Calculated properties

compound & method & remark & dissociation energy at 0 K [eV] \\
\hline
gas-phase dissociation AlMe2(NH2)⁻ → AlMe2⁻ + NH2 & ωB97M-V//ωB97X-D3(BJ) & not checked against measurements; more diffuse functions might bind the anion more; the ion is at best metastable & 3.44 \\
gas-phase dissociation SbCl2(NHMe)⁻ → SbCl(NHMe)⁻ + Cl & ωB97M-V//ωB97X-D3(BJ) & not checked against measurements & 3.52 \\
gas-phase dissociation NbMe3⁻ → NbMe2 + CH3⁻ & ωB97M-V//ωB97X-D3(BJ) & not checked against measurements & 3.45 \\
gas-phase unimolecular decomposition of the IrCl(OH) cation to Ir(OH) + Cl⁺ & ωB97M-V//ωB97X-D3(BJ) & not checked against measurements; a ground state's spin is unsure; spin-contaminated & 7.51 \\